Calculated properties

Within rev-vdW-DF2, the elementary step SiH3N(CH3)2* ⟶ N(CH3)2* + SiH3* on CoSi2(111) (Si termination) precovered with 6.3 CH2CHCH2/nm² (A = 1.12 nm²) (remark: the barrier may be too high, as the path starts above the reactants' lowest state; the surface itself rearranges; the layer rearranges into a higher form than its reference, and a lower one may exist; the search may have missed a lower arrangement of the layer; the barrier may be too low, as DFT didn't follow the whole path; a lower path may have been missed) is found to have a N-Si separation at the saddle point for the dissociating bond of 2.32 Å, an absolute value of the transition-state imaginary frequency, frozen slab of 85 cm⁻¹, a transition-state net Bader charge of the adsorbate of -0.36 e and a ZPVE correction to the forward barrier height of 0.10 eV.

Within hybrid DFT (HSE06), an O vacancy with added NH near the interface of SiO2 on the polar faces of 4H-SiC (model 3) (in a-SiO2 0.8 Å from interface 1, the Si-face 4H-SiC(0001)/a-SiO2 interface) (remark: one site in one model; the passivant doesn't stay bonded at the defect; its rebonding leaves an atom further out short of a bond; this method missed its lab check) is found to have an isotropic N-14 hyperfine coupling constant of the atom with the largest spin density, charge state +1 of 22.6 MHz.

An ordered monolayer of the phosphonic acid C8H19O3P (R-PO(OH)2 → RPO3H* + ½ H2, R = octyl) on bare Nb(110) (5.21 molecules per nm², 2 per cell) was studied in optB88-vdW on rev-vdW-DF2 geometries (remark: not checked against measurements; noisy by about 0.05 eV), where its work function Φ of the uncoated substrate equals 4.70 eV.

Within PBEsol on rescaled r2SCAN geometries, an extra O atom in amorphous NbN (mean over cells, most stable site half filled in equilibrium with ideal triplet O2 gas) (remark: not checked against measurements; a most stable site has a host atom moved to another place, and a lower one may have been missed; a cell of the glass isn't fully settled; a learned potential made the glass) is found to have a log10 gas pressure (bar, 25 °C) of -124.3, a log10 gas pressure (bar, 100 °C) of -97.5 and a log10 gas pressure (bar, 400 °C) of -50.0.

a wurtzite-phase AlN(0001) layer between two platinum (111) contacts held at the same potential (8 cation planes thick, fcc Pt strained to fit the film, abrupt single-domain model, with 1/3 N removed and 1/3 O added for each outermost cation at its top interface, at the top electrode) was studied in LDA on r2SCAN+rVV10 geometries (remark: the same calculation in r2SCAN+rVV10 missed its lab check; an electrode reconstructed; includes any change in the interface's bonding), where its change in electron Schottky barrier height on polarization reversal (P away from minus toward the electrode) equals 0.68 eV.

An O atom (neighbours Ga at 1.86 Å (which has 4 O), Ga at 1.89 Å (4 O), Ga at 1.98 Å (4 O); 1.81 Å from the defect) at an O vacancy (charge +2; the missing O was bonded to 3 Ga; nearest metals Ga at 1.8 Å, Ga at 2.4 Å, Ga at 2.6 Å, Ga at 2.9 Å and Ga at 3.3 Å) in amorphous oxide of Ga and Zn in the atomic ratio 5:1 was studied in HSE06 ΔSCF on r2SCAN geometries (remark: not checked against measurements; a learned potential made the glass; includes a lasting rearrangement of the glass; without the cell's charged background, about 0.2 eV higher per unit of positive charge), where its O 1s chemical shift in binding energy, referenced to the average of all O sites in the defect-free film equals 0.66 eV.

gaseous In(allyl)3 (name: tris(allyl)indium) was studied in binary-encounter-Bethe (BEB) theory on Hartree-Fock orbitals with an ωB97M-V threshold (remark: this method missed its lab check), where its maximum total electron ionization cross section σ_max equals 26.8 Å².

Within TASK on r2SCAN geometries, GaAlAs2 (P-4m2) with Si on 6.25% of the Al sites (6.8×10²⁰ cm⁻³) (ordered alloy, periodic array of neutral dopants, at the undoped r2SCAN lattice, no spin-orbit coupling) (remark: not checked against measurements; the sampled k-points may miss some valleys) is found to have a Fermi energy measured from the bottom of the conduction band of 0.447 eV.

An In atom (bonded to 5 O; 3.89 Å from the defect) at an O vacancy (charge 0; the missing O was bonded to 4 Zn; nearest metals Zn at 1.2 Å, Zn at 1.5 Å, Zn at 2.6 Å, Zn at 3.0 Å and Zn at 3.0 Å) in amorphous In-Zn oxide (In:Zn = 1:3) was studied in DFT (r2SCAN) (remark: such values missed their lab check, which had only other elements; a learned potential made the glass; it may ionize in a larger cell; includes a lasting rearrangement of the glass), where its QCC C_Q for In-115 equals 145 MHz and its EFG asymmetry parameter η equals 0.64.

bulk SiGe (F-43m) in which 3.12% of the silicon sites are occupied by beryllium (impurity density 7.3×10²⁰ cm⁻³) (ordered alloy supercell, periodic charge-neutral doping, pristine r2SCAN lattice constants, SOC not included) was studied in TASK on r2SCAN geometries (remark: not checked against measurements), where its doped-to-undoped band velocity ratio at the Fermi surface, corrected for supercell band folding equals 0.98, its unfolded spectral weight at the Fermi wave vector k_F equals 83 %, its Be-projected weight of the band at E_F equals 4.1 % and its band weight on replaced host atom (undoped, at FS) equals 1.2 %.

A random distribution of Ta on the Ru sublattice of ruthenium metal [P6_3/mmc] (3.1 defects per 100 lattice sites, static lattice, directionally averaged) was studied in LDA + Kubo-Greenwood on PBEsol geometries, where its residual (zero-temperature) resistivity equals 8.3 μΩ·cm and its ρ_res/c (c = defect concentration) equals 2.7 μΩ cm per % of sites.

Within r2SCAN+rVV10, S-adsorbed ZrN(100) (θ = 19.1 S/nm², initially adsorbate-free surface) (cell area 0.84 nm²) (remark: a rebuilt layer, which a real surface needn't reach; from a provisional projection; the slab may be too thin) is found to have an average ICOHP per intact N–Zr backbond prior to modification, for raised surface N coordinated to 1 added S of -3.39 eV and a mean ICOHP per surviving N–Zr back bond on the modified surface (lifted surface N bonded to 1 of the added S atoms) of -3.38 eV.

a wurtzite Al0.67Sc0.33N(0001) film sandwiched between Ti-terminated TiN(111) electrodes under short-circuit conditions (8 cation planes thick, ordered alloy with zigzag chains of the rarer cation, rock-salt TiN strained to fit the film, single domain, with 1/3 F added for each outermost cation at its top interface, at the bottom electrode) was studied in RPBE on r2SCAN+rVV10 geometries (remark: the same calculation in r2SCAN+rVV10 missed its lab check; the electrode is strained by up to 5.6%; an interface reacted; a band edge is near the Fermi level in r2SCAN+rVV10, so carriers may spill into the film; includes any change in the interface's bonding), where its change in electron Schottky barrier height on polarization reversal (P away from minus toward the electrode) equals -1.14 eV.

An O atom (bonded to 4 In; 3.17 Å from the defect) at interstitial H (charge -1; as a hydroxyl; nearest metals In at 2.5 Å, In at 2.6 Å, In at 2.6 Å, Ga at 2.7 Å and Zn at 3.0 Å) in amorphous mixed oxide of indium, gallium and zinc in the atomic proportions 5:1:3 was studied in DFT (r2SCAN) (remark: not checked against measurements; a learned potential made the glass; it may ionize in a larger cell; metals trap two of the electrons, and in HSE06 such forms are almost never as stable as charge +1; without the cell's charged background, about 0.2 eV higher per unit of positive charge; with the core hole its sign may differ), where its ΔE_B(O 1s, initial state) with respect to the pristine-film O average equals 0.10 eV and its change in the atom's initial-state O 1s binding energy on introducing the defect equals 0.18 eV.

the cleavage of CHCOH* into CCOH* and H* on Al/Cu-terminated η2-CuAl(001) (setting with b shortest and a longest) was studied in rev-vdW-DF2 (remark: not checked against measurements), where its reaction energy relative to isolated adsorbed species, without coadsorbate interactions equals 0.48 eV.

A C–O defect pair (C_N–O_N) in sinoite (disilicon dinitride oxide) (q = +1, S = 1/2, approximately C1 symmetry) was studied in r2SCAN on HSE06 geometries, where its total spin-up minus spin-down population of the C atoms equals 0.79 electrons, its total spin-up minus spin-down population of the N atoms equals 0.10 electrons, its total spin-up minus spin-down population of the O atoms equals 0.07 electrons and its total spin-up minus spin-down population of the Si atoms equals 0.04 electrons.